Simulation summary

Within PBE, Sb substituting for Zr in K2ZrWO6 (P4/mmm) (1 in 4) is found to have a DOS near E_F (about ±0.4 eV) of 0.030 states/eV per atom.
The neutral point defect O(i) in WC-type NTa (cell size N_atoms = 36) was studied in PBEsol, where its DOS near E_F (about ±0.4 eV) equals 0.046 states/eV per atom.
The neutral point defect v(K) in Bi2K (Fd-3m, cubic) (cell size N_atoms = 24) was studied in SCAN (remark: doubtful: the k-mesh, or the interpolation on it, may be too coarse), where its DOS near E_F (about ±0.4 eV) equals 0.262 states/eV per atom.
Within WC, the point defect Ge(Al) in fluorite-type Al2Cu (Fm-3m, cubic) (Ge doping level: 6.25%) is found to have a DOS near E_F (about ±0.4 eV) of 0.282 states/eV per atom.
The point defect Nb(Ta) in a sheet of MoSe4Ta (Nb doping level: 25%) was studied in PBE (remark: doubtful), where its DOS near E_F (about ±0.4 eV) equals 0.515 states/eV per atom.
Within rVV10, the point defect Al(Sn) (site 1 of 2) in MoS8Sn2W (Pmm2, orthorhombic) (1-in-4 replacement) is found to have a DOS near E_F (about ±0.4 eV) of 0.379 states/eV per atom.
Within PBEsol, the point defect Ga(Zn) in NaTl-type LiZn (1-in-16 replacement) is found to have a DOS near E_F (about ±0.4 eV) of 0.315 states/eV per atom.
The point defect In(Pd) (site 1 of 2) in Ge4Ni4Pd3Si (Fmm2, orthorhombic) (1-in-6 replacement) was studied in PBEsol, where its DOS near E_F (about ±0.4 eV) equals 0.469 states/eV per atom.
Within SCAN, the neutral point defect v(Al) (site 3 of 5) in Al10MoW (P312, trigonal) (cell size N_atoms = 36) is found to have a DOS near E_F (about ±0.4 eV) of 0.262 states/eV per atom.
The neutral point defect Sn(As) in rock-salt AsSn (cell size N_atoms = 32) was studied in SCAN, where its DOS near E_F (about ±0.4 eV) equals 0.353 states/eV per atom.
The neutral point defect v(Ti) (next to 10 Al and 2 Ti) in Al5Ti3 (Pmmm, orthorhombic) (cell size N_atoms = 32) was studied in PBE, where its DOS near E_F (about ±0.4 eV) equals 0.623 states/eV per atom.
Ni3PtZn2 (C2/m, monoclinic) was studied in PBE, where its DOS near E_F (about ±0.4 eV) equals 0.831 states/eV per atom, its direction-averaged Drude plasma frequency equals 3.258 eV, its direction-averaged ρλ equals 12.18 10⁻¹⁶ Ω m² and its mixing energy relative to NiZn and NiPt in the P4/mmm structure equals -27.00 meV per atom.
The neutral point defect v(Mo) in MoNbS2Se2 (P-6m2, hexagonal) (cell size N_atoms = 24) was studied in r2SCAN+rVV10, where its DOS near E_F (about ±0.4 eV) equals 0.675 states/eV per atom.
Ag substituting for Cu (site 1 of 3) in ZrTiCu2 (Cm) (1 in 12) was studied in r2SCAN, where its DOS near E_F (about ±0.4 eV) equals 0.968 states/eV per atom.
Within BLYP, the point defect O(N) in C2NNbW2 (P3m1, trigonal) (1-in-4 replacement) is found to have a DOS near E_F (about ±0.4 eV) of 0.149 states/eV per atom.
CaZn2Sb2 (P-3m1) was studied in revPBE, where its DOS near E_F (about ±0.4 eV) equals 0.055 states/eV per atom.
Within SCAN, MnS2 (Pa-3, cubic) is found to have a DOS near E_F (about ±0.4 eV) of 0.099 states/eV per atom, a near-E_F spin polarization of -77.74 % and a max. atomic spin moment m_s of 1.119 μ_B. Measurements on MnS2 (pyrite, Pa-3) find an ordered moment of 5 μB (for Mn).
Within MS2, SnSi2Ge3 (P3m1) is found to have a DOS near E_F (about ±0.4 eV) of 0.057 states/eV per atom.
Within PBEsol, the point defect Mn(Fe) in bcc Fe (Im-3m, cubic) (1-in-32 replacement) is found to have a DOS near E_F (about ±0.4 eV) of 0.953 states/eV per atom, a near-E_F spin polarization of 35.35 %, a M_tot per cell of 66.28 μ_B and a max. atomic spin moment m_s of 2.252 μ_B.
Within LDA, the point defect Sb(Se) (next to 3 Ta) in S2Se2TaW (P3m1, trigonal) (Sb doping level: 25%) is found to have a DOS near E_F (about ±0.4 eV) of 0.307 states/eV per atom.
The point defect Li(Na) in Na2OSb2Ti2 (I4/mmm, tetragonal) (1-in-10 replacement) was studied in PBEsol, where its DOS near E_F (about ±0.4 eV) equals 0.487 states/eV per atom.
Within PBEsol, the neutral point defect v(C) (site 3 of 3) in C5Hf4Zr (R-3m, rhombohedral) (cell size N_atoms = 30) is found to have a DOS near E_F (about ±0.4 eV) of 0.148 states/eV per atom.
Within PBE+D3(BJ), Se10Sn3Ti2 (C2/m, monoclinic) is found to have a DOS near E_F (about ±0.4 eV) of 0.328 states/eV per atom.
rock-salt CNb was studied in rSCAN (remark: doubtful), where its DOS near E_F (about ±0.4 eV) equals 0.354 states/eV per atom.